zinc-blende Si0.5Ge0.5 (space group #216), boron–vacancy complex (BSi–VSi), an ordered alloy, charge 0, spin 1/2, about Cs symmetry, nucleus: Ge with 3 Si at 2.41 to 2.46 Å, 3.7 Å from the atom with the most spin, mean of 2 alike by PBEsol on HSE06 geometries (remark: rough, as it's sensitive to the k-mesh; the isotropic part lacks core polarization) => ⁷³Ge Fermi contact hyperfine interaction -31.8 MHz, ⁷³Ge axial hyperfine parameter b (defined by A∥ = a + 2b) -2.45 MHz